Simulation summary

## GaAlTe2 in P-6m2
r2SCAN+rVV10 results
electron effective mass m*: 0.40 m₀

## Al3 Co4 Ge1 in No. 47, -2% axial strain in the [001] direction
WC results
cell volume per atom: 11.4 Å³ per atom

## Nb1 Sb1 Ti1 in No. 129
r²SCAN results
cell volume per atom: 18.6 Å³ per atom

## Al4ZrGeO10 in Amm2
r²SCAN results
cell volume per atom: 10.5 Å³ per atom

## Al2 Hf2 Ni3 Zn1 in No. 156
MACE-MPA-0 (machine-learned potential) results
G_VRH: 76.71 GPa
isotropic Young's modulus in the Voigt–Reuss–Hill (VRH) scheme: 195.9 GPa
C11: 249.7 GPa
C12: 99.42 GPa
C13: 85.34 GPa
C33: 276.3 GPa

## Cl6 Na1 Rb2 Sm1 in No. 225, cell parameters taken from Cs₂NaSmCl₆
r²SCAN results
density of states within about 0.2 eV of the Fermi energy: 0.836 states/eV per atom
spin polarization near the Fermi level: 100 %
largest local magnetic moment (spin contribution): 4.978 μB

## CaLaSe2 in P4/mmm, +1.5% biaxial strain in the (001) plane, other dimensions held
PBEsol results
density of states within about 0.2 eV of the Fermi energy: 0.361 states/eV per atom
Fermi velocity averaged over the Fermi surface: 6.753 10⁵ m/s
strain energy: 5.897 meV per atom
direction-averaged in-plane stress σip (positive for tension): 2.435 GPa

## Ba2 O6 Sb1 Tl1 in No. 225, biaxial ε∥ = -4.5%, (001) plane
PET-MAD-S 1.6 (machine-learned potential) results
cell volume per atom: 14.2 Å³ per atom

## Nb2WVO8 in Cmmm
PBEsol results
remark: not the ground state
net magnetic moment μ: 0.17 μ_B/atom

## N2 O1 Ta1 Y1 in No. 46
MACE-MPA-0 (machine-learned potential) results
B0: 191 GPa

## Be1 Cd1 Ge1 P4 Sn1 in No. 82, cell parameters taken from BeCdSnSiP₄
HSE06 results
mean NN distance: 2.292 angstrom
average Ge-site bond length (4 nearest neighbors): 2.344 angstrom

## ordered In₀.₇₅Ga₀.₂₅S in No. 8, biaxial ε∥ = +1%, (100) plane
LDA results
theoretical Eg^dir: 0.502 eV

## holmium polonide in No. 139, biaxial ε∥ = +1%, (001) plane
PBEsol results
net magnetic moment μ: 0.00 μ_B/atom

## Cd1 Cu2 Se2 Si1 Te2 in No. 42, biaxial ε∥ = -1.5%, (100) plane
PBEsol results
theoretical electronic band gap: 0.19 eV

## Li2AgAsSeS3 in Cm
MACE-MPA-0 (machine-learned potential) results
E_f: -0.57 eV/atom

## CH₆N₄O₄ in No. 14, at 4 GPa
r2SCAN+D3(BJ) results
theoretical Eg^dir: 2.330 eV

## ordered Sc₂Zn₀.₅Cd₀.₅Ga in No. 123
r²SCAN results
density: 5.319 g/cm³
mean NN distance: 2.914 angstrom
a: 4.780 angstrom
lattice constant c: 6.791 angstrom
average Cd-site bond length (8 nearest neighbors): 2.968 angstrom

## Hf2 N5 Nb1 Ti2 in No. 166
HISS results
density of states within about 0.2 eV of the Fermi energy: 0.253 states/eV per atom

## Ba1 Cu1 Si1 in No. 194
MACE-MPA-0 (machine-learned potential) results
C44: 21.58 GPa
VRH Poisson's ratio: 0.271
longitudinal acoustic velocity (polycrystalline average): 3.792 km/s
transverse sound velocity vt of the polycrystalline aggregate: 2.125 km/s
ΘD (elastic): 239.7 K

## Ga1 Ni2 Rh1 Sc4 in No. 166
MACE-MPA-0 (machine-learned potential) results
cell volume per atom: 16.9 Å³ per atom

## C₆H₈Tl₂O₄ in No. 2
r2SCAN+D3(BJ) results
minimum optical phonon frequency ω_min at the Γ point (imaginary modes negative): 42.74 cm^-1
average high-frequency dielectric constant: 3.585
orientationally averaged refractive index in the long-wavelength limit: 1.893

## Cu1 Ti1 in No. 221, cell parameters taken from CuHf
r²SCAN results
C12: 57.48 GPa
C44: 47.77 GPa
largest local magnetic moment (spin contribution): 0.728 μB
VRH Poisson's ratio: 0.302
longitudinal acoustic velocity (polycrystalline average): 4.441 km/s
transverse sound velocity vt of the polycrystalline aggregate: 2.363 km/s
measured: unstrained Cu1 Ti1 (amorphous): Poisson's ratio = 0.36 (293 K)

## PbGeP2 in I-42d, on the lattice of CdGeP2
HSE06 results
theoretical electronic band gap: 0.00 eV

## Br6 Ge2 Pb1 in No. 12
r2SCAN+rVV10 results
a: 17.25 angstrom
cell length b: 4.109 angstrom
lattice constant c: 8.087 angstrom
density: 4.891 g/cm³
mean NN distance: 2.824 angstrom
lattice angle β of the conventional cell: 99.84 deg